Simulation summary

[HSE] ZnO (wurtzite), Ge content 4.17% of cation sites, compensating cation vacancies 4.17% of cation sites, zero pressure, one Zn44Ge2O48 SQS (remark: not checked against measurements): square of the thickness-mode electromechanical coupling factor kt = 7.0 %
[PBE0-D3(BJ)//ωB97X-D3(BJ)] the gas-phase ion-pair formation e⁻ + TaCl5(NH3) → TaCl5⁻ + NH3⁺ + e⁻ (remark: not checked against measurements): thermochemical threshold Eth(0 K) = 8.71 eV
[GGA-PBEsol] tetragonal (P42/nmc) Hf0.5Zr0.5O2 with Ca on 3.12% of the cation sites and compensating vacancies on 1.56% of the O sites, clamped to the polar phase's (111) plane at -3% biaxial strain, in its own lowest orientation, one quasi-random Zr16Hf15CaO63 cell (remark: the same calculation in r2SCAN+rVV10 missed its lab check; the tetragonal cell is distorted, and is tetragonal only on average): total energy relative to the ferroelectric orthorhombic (Pca2_1) film = -31.8 meV per formula unit
[DFT-LDA] two-quintuple-layer α-In2Se3 slab (tetrahedral sides adjoining the van der Waals gap) during interlayer slip from AcBbA-BcCaB to AcBbA-CaAbC, 0.5 GPa out-of-plane compression, bottom-to-top site notation, anions capitalized (remark: not checked against measurements; a layer's own planes slip at some shifts, so it may keep its form only by symmetry; a change to the β form may be easier than sliding): interlayer slip barrier = 28.01 meV per unit cell, area-normalised energy barrier to interlayer sliding = 2.040 meV Å⁻²
[r²SCAN-D4//ωB97X-D3(BJ)] gaseous NiCl2, name: nickel dichloride (remark: not checked against measurements): vertical IP = 10.76 eV, EA (vertical) = 2.64 eV, adiabatic electron affinity (AEA) = 2.64 eV, vertical photodetachment energy of the anion = 2.81 eV
[HSE] 4H-silicon carbide (space group P6_3mc, hexagonal), calcium substituting for silicon, Si_k site, net magnetic moment 1 μB when the charge is -1 and 0 μB when it is -2 (remark: such energies were too low in their lab check): Eem for electron capture at q = -1 (vertical, if radiative) = 1.13 eV, vertical absorption energy for exciting an electron from the defect at charge -2 to the conduction band = 1.99 eV, Eem^vert (h⁺ capture, initial q = -2) = 1.15 eV, vertical absorption energy for exciting a valence band electron to the defect at charge -1 = 2.01 eV
[transition-state theory on rev-vdW-DF2//r²SCAN+rVV10] amorphous SiO2 surface with an OH density of 4.1 nm⁻², bis(2,4-dimethylpentadienyl)ruthenium adsorbed on a full inhibitor layer of (dimethylamino)trimethylsilane (bound by SiMe3(NMe2) + H* → SiC3H9* + C2H7N; 2.8 per nm²), less one molecule per cell,, 1.45 nm² surface unit cell (remark: not checked against measurements; one patch of a glass that a learned potential made; the slab has a lower form; with estimated vibrations): decadic logarithm of the molecular desorption rate constant in s⁻¹ at 150 °C = 12.1
[r²SCAN + spin-orbit coupling] MgIn3 (space group Pm-3m, cubic) (remark: not checked against measurements): electron-phonon interaction constant lambda = 0.581, transport e-ph coupling strength λtr = 0.527, Allen-Dynes logarithmic average phonon frequency = 7.60 meV
[HSE06-D3(BJ)//r²SCAN+rVV10] β-Si3N4(0001) with 6.0 NH2 and 6.0 NH per nm², etch step (*N)2(*NH)SiH + HF(g) + H2O(g) → (*N)2(*NH)SiF + H2(g) + H2O(g) (HF replacing H, with H2O as the proton's relay), 1.50 nm² cell: computed band gap of the thin slab before the reaction step, including surface states = 4.23 eV, E_HOMO − E_vac of the slab before reaction = -4.96 eV, E_LUMO − E_vac of the slab before reaction = -0.73 eV, computed thin-slab energy gap at the reaction saddle point, taking surface states into account = 4.16 eV, computed electronic gap of the thin product slab (surface states included, no gas-phase products present) = 4.30 eV, slab HOMO energy vs. vacuum after reaction, with any gas-phase product removed = -5.04 eV
[r²SCAN] Mo_Ni substitutional defect in amorphous Ni60Nb40, mean value over the sites sampled (remark: this method missed its lab check; a learned potential made the glass; only 1 site gave a value; sites were chosen for an easy hop of the host's atom): excess activation energy of vacancy-mediated hopping over Ni's own (hop barrier difference less vacancy binding) = -0.09 eV
[scalar-relativistic PBE0] an isolated pair of neutral Hf and Ir atoms, lowest electronic state found, spin-unrestricted (remark: unlike r2SCAN's): net number of unpaired spins at a separation of 0.6 Å = 3, net number of unpaired spins at a separation of 0.9 Å = 1
[PBE0-D3(BJ)//ωB97X-D3(BJ)] dissociative attachment of a free electron to CClI2 (gas phase, products CI2⁻ and Cl) (remark: not checked against measurements): thermochemical threshold Eth(0 K) = 0.99 eV
[HSE] c-silicon, carbon-hydrogen pair (C(i)–H(i)), energetically preferred configuration in each charge state: trace of the relaxation volume tensor for q = +1, EF at the VBM = 10.8 Å³, relaxation volume for q = +1, EF at the CBM = 8.0 Å³, lower bound over defect orientations of the formation energy change per unit tensile biaxial strain in the (001) plane, charge +1, Fermi level at VBM = -160 meV/%, largest (most positive) strain derivative of the formation energy among defect orientations, (001) biaxial tension, charge state +1, Fermi level at the valence band maximum = 70 meV/%, lowest slope of formation energy vs. tensile strain among defect orientations, uniaxial stress along [110], charge +1, Fermi level at the valence band maximum = -83 meV/%, strain coefficient of the formation energy (tension positive) for uniaxial loading along [110] with free lateral relaxation, most positive over orientations, charge +1, Fermi level at EV = 84 meV/%
[a collision-limit estimate on ωB97M(2)//PBE0-D3(BJ)] gas-phase reaction WOCl4(OMe2) → WOCl4 + Me2O (remark: not checked against measurements): maximum possible log10 k∞ at 200 °C, k∞ in s⁻¹ = 9.7, maximum possible log10 k∞ at 300 °C, k∞ in s⁻¹ = 11.1, maximum possible log10 k∞ at 400 °C, k∞ in s⁻¹ = 12.1
[ωB97X-D3(BJ)] gaseous CoF4⁻, quintet, anion of: cobalt tetrafluoride: Hirshfeld charge on Co = 0.48 e, Hirshfeld charge per F atom = -0.37 e, net Hirshfeld spin population at the Co site = 3.22, Hirshfeld Nα − Nβ for each F atom = 0.20
[rev-vdW-DF2//r²SCAN+rVV10] Cu(111) slab, initially bare, with H surface coverage of 4.6 atoms per square nanometre, removal of one surface atom as CuH(g), surface unit cell of 0.66 nm² (remark: not checked against measurements; an upper bound): removal energy at the easiest site found, with any ligands taken from the surface = 3.84 eV
[r²SCAN+rVV10] Be-doped rock-salt MgO (8 Be replacing Mg in 16 formula units), minimum-energy configuration among those sampled, fully optimized, P1 symmetry, a ≤ b ≤ c in pseudocubic notation (remark: this method missed its lab check; the rock-salt cell is probably only metastable; the rock-salt cell is far from its ideal form): soft-mode frequency (E ∥ a) = 100 cm^-1, soft-mode frequency along the b axis = 139 cm^-1, soft-mode frequency (E ∥ c) = 322 cm^-1, soft-mode dielectric strength normalised to the sum over all polar phonons (E ∥ a) = 0.24, soft-mode fraction of the ionic dielectric constant along b = 0.10, soft-mode fraction of the ionic dielectric tensor component ε_ion,cc = 0.11
[LC-ωPBE-D3(BJ)/SMD//B3LYP-D4 with no outer waters] the aqueous conversion of [Zn(C2H3O2)(OH)(H2O)3] (trigonal bipyramidal, singlet, ligand bound by 1 carboxyl O) to [Zn(C2H3O2)(OH)(H2O)2] (tetrahedral, singlet, ligand bound by 1 carboxyl O), balanced by liquid water; ligand, in any protonation state: acetate (remark: not checked against measurements): standard-state Gibbs free energy change (25 °C) = -13.6 kJ mol⁻¹
[LAK with a full core hole on r²SCAN geometries] glassy Ga2O3, O atom (neighbours Ga at 1.85 Å (which has 4 O), Ga at 1.85 Å (4 O), Ga at 1.93 Å (5 O)), undefected host, quenched structure no. 3, broadening width 1 eV, energies corrected to reproduce the experimental peak in ZnO (remark: not checked against measurements; a learned potential made the glass): peak absorption cross section at the oxygen K edge (1st peak out of 4) = 1.27 Mb, O K-edge absorption cross section at the 2nd of 4 peaks = 0.96 Mb, absolute height of the 3rd of 4 oxygen K-edge absorption peaks = 0.95 Mb, O K-edge XAS peak cross-section (peak 4 of 4) = 0.47 Mb
[PBEsol + Boltzmann transport with a constant relaxation time] Cu3Sn (space group P6_3/mmc, hexagonal), geometry optimized at the r²SCAN level (remark: the same calculation in r2SCAN missed its lab check on Hall coefficients for a constant mean free path): ordinary low-field Hall coefficient RH for B ∥ a at 295 K (negative for electrons) = 1.09 ×10⁻¹⁰ m³/C, weak-field ordinary Hall constant at 295 K for a c-axis field (positive if hole-like) = 0.845 ×10⁻¹⁰ m³/C, directionally averaged low-field Hall coefficient R0 at T = 295 K = 1.00 ×10⁻¹⁰ m³/C
[HISS] hydrogen interstitial (H_i) in a-In-Ga-Zn-O with In:Ga:Zn = 5:1:6, simulation cell of 162 atoms, sample ID 5, Fermi level at the conduction band bottom, energies vs. ½H2 (remark: a learned potential made the glass; the activation energy is too high, to judge by measurements): formation energy of the most stable site plus percolation barrier for migration, charge +1 = 0.32 eV
[PBEsol on r²SCAN+rVV10 geometries] short-circuited Mo(110)/Hf0.5Zr0.5O2(001)/Mo(110) capacitor with a polar Pca2_1 film, 8-cation-layer monodomain film, cation-ordered, sharp interfaces, bcc Mo electrodes strained to the film lattice, 1/2 excess F per terminal cation at the top interface, P referenced to cubic fluorite and directed away from the top electrode (remark: not checked against measurements): out-of-plane electric field in the film (negative when opposite to the polarization) = 0.7 MV/cm
[r²SCAN with HSE06 band edges] cubic Y2O3 (space group Ia-3), interstitial Ta (remark: a lower state may be missing): max. stable charge state q = 5 e, lowest stable defect charge state = -1 e
[HSE] N_O in amorphous In-Ga-Zn-O (In:Ga:Zn = 4:1:1), O site originally coordinated by four In atoms at 2.14, 2.18, 2.24 and 2.40 Å (remark: a learned potential made the glass; not checked against measurements, and a related check on crystals missed; a single hole may be bound too weakly; one site in one model): (+1/0) CTL below the CBM = 0.60 eV, (0/-1) CTL below the CBM = 0.59 eV, (+1/0) CTL above the VBM = 1.51 eV, (0/-1) CTL above the VBM = 1.52 eV